* SnSi2O6 in C2, No. 5, uniaxial [100] strain of -3%: DFT-PBEsol energy relative to the unstrained cell 1.506 meV/atom, uniaxial stress, positive in tension -1.113 GPa
* Ca2YCr3O8 in P4/mmm, No. 123: PBE+U lattice constant a 3.863 Å, lattice constant c 11.67 Å
* CdZnSeTe in R3m, No. 160, constrained to the MgZnSeTe lattice: DFT (LDA) theoretical smallest direct gap 0.582 eV
* ScTaN2 in P63/mmc, No. 194: DFT-PBEsol lattice constant a 3.044 Å, lattice constant c 10.51 Å, density 10.00 g/cm³, mean distance to the nearest neighbour 2.193 Å; vs experimental value: a = 3.053, c = 10.569 Å (ScMN2-type (inverse MAX phase), powder X-ray diffraction)
* InAl3C3 in P-6m2, No. 187: PET-MAD-S 1.6 (machine-learned potential) (remark: without LO-TO splitting) highest zone-center phonon frequency 735 cm-1
* GeO2 in Fm-3m: WC formation energy -1.16 eV/atom; vs experimental value: GeO2 (phase not stated): formation enthalpy -538 kJ/mol (298 K)
* SnPtSe4 in P2/m, No. 10, (100) in-plane biaxial strain of +1%: r²SCAN+D3(BJ) theoretical band gap 0.38 eV
* Hf2Zr2CN2 in R3m, No. 160, (0001) in-plane biaxial strain of -0.75%: rSCAN theoretical band gap 0.00 eV
* Ag2Sn in R-3m, No. 166: DFT-PBEsol density of states within about 0.2 eV of the Fermi level 0.289 states/eV per atom, mean Fermi velocity 11.20 10⁵ m/s, Drude plasma energy (mean over directions) 7.962 eV, Drude plasma energy (in the basal plane) 8.363 eV, Drude plasma energy (along c) 7.090 eV, resistivity times mean free path, ρλ (mean over directions) 9.823 10⁻¹⁶ Ω m²
* rutile-type rhodium dioxide, constrained to the RuO2 lattice: DFT-PBEsol density of states within about 0.2 eV of the Fermi level 0.598 states/eV per atom, Drude plasma energy (mean over directions) 3.735 eV, Drude plasma energy (in the basal plane) 3.883 eV, Drude plasma energy (along c) 3.420 eV, resistivity times mean free path, ρλ (mean over directions) 11.04 10⁻¹⁶ Ω m², resistivity times mean free path, ρλ (in the basal plane) 10.74 10⁻¹⁶ Ω m²
* GeZnSe2 in P4mm, No. 99, at a pressure of 6 GPa: r²SCAN+rVV10 density of states within about 0.2 eV of the Fermi level 0.296 states/eV per atom, mean Fermi velocity 4.856 10⁵ m/s
* Sr2RuTaO6 in P4/mmm, No. 123, uniaxial [110] strain of +0.75%: DFT-PBEsol net magnetic moment 0.10 μB/atom